Simulation summary

[DFT-PBEsol] Sc3AlN4 (Pmmn), (010) surface, 11.1 Å film: E_surf = 1.24 J/m^2
[DFT (LDA)] OsAl (Pm3̄m), (1 1 0) face, film 6.4 angstroms in thickness: E_surf = 2.80 J/m^2
[DFT (r2SCAN)] lutetium(III) telluride (Fddd), (1 0 0) face, film 8.4 angstroms in thickness: E_surf = 0.72 J/m^2
[r²SCAN+SOC] Ta₄W₅ (P3̄m1), (101̄0) face, film 15.7 angstroms in thickness (remark: doubtful: it includes the strain energy of another functional's geometry): E_surf = 3.56 J/m^2
[SOGGA] Rb₂PdH₄ (I4/mmm), (1 0 0) face, film 15.0 angstroms in thickness (remark: doubtful: it includes the strain energy of another functional's geometry): E_surf = 0.22 J/m^2
[hybrid DFT (HSE06)] Ag₂Te₂Se (C2/m), (1 0 0) face, film 3.5 angstroms in thickness (remark: doubtful: it includes the strain energy of another functional's geometry): E_surf = 0.22 J/m^2
[SevenNet-l3i5 (machine-learned potential)] PtCuGa₄ (P4/mmm), (1 0 1) face, film 6.7 angstroms in thickness: E_surf = 0.65 J/m^2
[r²SCAN+rVV10] Zr₂Fe₃Si (P6₃/mmc), (101̄0) face, film 12.8 angstroms in thickness (remark: doubtful: it includes the strain energy of another functional's geometry): E_surf = 2.67 J/m^2
[rev-vdW-DF2] ThCd₂ (P6/mmm), (101̄1) face, film 15.9 angstroms in thickness (remark: doubtful: it includes the strain energy of another functional's geometry): E_surf = 1.07 J/m^2
[AM05] SrMgZnGe₂ (I4̄m2), (1 0 0) face, film 8.8 angstroms in thickness (remark: doubtful: it includes the strain energy of another functional's geometry): E_surf = 0.97 J/m^2
[SevenNet-l3i5 (machine-learned potential)] GdPtP (P6̄m2), (112̄0) face, film 4.1 angstroms in thickness: E_surf = 1.24 J/m^2
[PET-OMat-S (machine-learned potential)] Sr₅Sn₂ (C2/c), (0 0 1) face, film 8.4 angstroms in thickness: E_surf = 0.48 J/m^2